According to r2SCAN+rVV10, Tl2PdCl6 (space group Fm-3m) has a formation energy of -1.0 eV per atom.
At the r2SCAN+rVV10 level, Cs2TlRuCl6 (space group Fm-3m, no. 225) shows a formation energy of -1.6 eV per atom.
According to r²SCAN, Zr6IrIn (space group R-3, no. 148) has a formation energy of -0.4 eV per atom.
At the r2SCAN+rVV10 level, KTaSe3 (space group P6_3mc, no. 186) shows a formation energy of -1.1 eV per atom.
According to r²SCAN, FeIr3Ga2 (space group P4/mmm, no. 123) has a formation energy of -0.4 eV per atom.
According to r²SCAN, Pd3ZnSb8 (space group R-3, no. 148) has a formation energy of -0.2 eV per atom.
According to r²SCAN, Ni5Pd4 (space group I4/mmm) has a formation energy of 0.0 eV per atom.
At the r2SCAN+rVV10 level, K2TiTe2Se (space group P-1, no. 2) shows a formation energy of -1.2 eV per atom.
According to r2SCAN+rVV10, K3NaCe3S8 (space group R-3m, no. 166) has a formation energy of -1.8 eV per atom.
According to r²SCAN, Sr2Pd2Al (space group Fdd2, no. 43) has a formation energy of -0.7 eV per atom.
At the r²SCAN level, FrOCN (space group Ima2, no. 46) shows a formation energy of -1.0 eV per atom.
According to r2SCAN+rVV10, K2TcI2Br4 (space group C2/m, no. 12) has a formation energy of -1.1 eV per atom.